Calculated properties

orthorhombic Pb4S3Se(100) (space group Pmmn), 10.5 Å film by MGGAC → ionization energy 4.52 eV
orthorhombic AgIn2SbTe2(110) (space group Cmc21), 13.7 Å film by DFT (LDA) → ionization energy 4.71 eV
monoclinic BaSr4O5(010) (space group C2/m), 3.7 Å film by DFT-r2SCAN → ionization energy 3.28 eV
monoclinic HfSnPtSe6 (space group Cm), two-dimensional crystal, 1 layer by DFT-PBEsol → ionization energy 5.56 eV
beta-AgGaO2(010), 14.2 Å film by DFT-HSE06 → ionization energy 6.83 eV
Mo2S3Te, W substituting for Mo (next to 4 S and 2 Te) in a sheet, 1 in 12 by DFT-HSE06 (remark: doubtful) → ionization energy 6.42 eV
monoclinic MgSnZn2O4(010) (space group Cm), 8.4 Å film by DFT-PBEsol (remark: doubtful: the cells may differ in a second way, such as a distortion that only some of them made, so their differences needn't come from the stated change) → ionization energy 4.25 eV
orthorhombic Y2Se2Te(100) (space group Immm), 8.4 Å film by SCAN+rVV10 → ionization energy 4.82 eV
trigonal CdI2 (space group P-3m1), two-dimensional crystal, 3 layers by HSE03 → ionization energy 6.87 eV
orthorhombic SnGeTe2 (space group Pmc21), two-dimensional crystal, 2 layers by DFT (LDA) (remark: doubtful: the cells may differ in a second way, such as a distortion that only some of them made, so their differences needn't come from the stated change) → ionization energy 4.10 eV
tetragonal RbMgSb(100) (space group P4/nmm), 12.1 Å film by DFT-PBEsol → ionization energy 3.52 eV
Li3LaAs2, (10-10) film, about 11 Å thick by HSEsol → ionization energy 4.18 eV